We ran r2SCAN on HfRh3Al2 [P4/mmm] and found that its compression modulus is 206 GPa.